Simulation summary

Calculations on the clean Mo(211) surface after uptake of 12.4 Br atoms/nm² (0.97 nm² supercell) with r²SCAN+rVV10 (remark: a rebuilt layer, which a real surface needn't reach; from a provisional projection; r2SCAN+rVV10's magnetism here may be an artefact) yield an average ICOHP of the Br-Mo bonds for added Br coordinated to 2 Mo of -2.52 eV and a ⟨ICOBI⟩(Br–Mo), added Br, CN_Mo = 2 of 0.42.